Simulation summary

1. reaction 5 TaF5(g) + 10.16 SiHCl3(g) + 11.97 H2(g) → Ta5Si3(s) + 60/17 SiF4(g) + 3.627 SiHF3(g) + 518/17 HCl(g): optB88-vdW//rev-vdW-DF2 (remark: this method missed its lab check, putting depositions too far uphill) reaction energy (electronic) 15.59 eV, reaction free energy at 200 °C with each gas at 1 bar 9.22 eV, reaction free energy at 300 °C with each gas at 1 bar 7.87 eV, reaction free energy at 400 °C with each gas at 1 bar 6.54 eV